DFT results

HSE predicts that the point defect Bi_Pt in bismuth platinate (space group #227) has a (+/0) level relative to the valence band maximum of 0.84 eV, a (+/0) level's depth below the conduction band minimum of 1.25 eV, a (0/−) level relative to the valence band maximum of 0.87 eV and a (0/−) level's depth below the conduction band minimum of 1.22 eV.
r²SCAN predicts that a (10-11)-oriented surface of AgCuGa2O4 (space group #187) (terminated by half a plane of Ga, with O beneath) has an averaged surface energy E_surf of 1.31 J/m2, an onset of empty surface states below the bulk CB edge of 0.33 eV and an isotropic part of the mean tensile surface stress of 0.2 N/m.
r2SCAN with HSE06 band edges predicts that the point defect Cu_Ga in CuCdGaS3 (space group #8) (remark: further charges may be stable) has a (0/−) level relative to the valence band maximum of 0.41 eV, a (0/−) level's depth below the conduction band minimum of 1.01 eV, a (−/2−) level relative to the valence band maximum of 1.17 eV and a (−/2−) level's depth below the conduction band minimum of 0.25 eV.
r²SCAN predicts that a (001)-oriented surface of wadsleyite (dimagnesium silicate) (space group #74) (terminated by half a plane of Mg4O4, with 2 O beneath, from the bulk band edges) has an ionisation energy of 7.34 eV.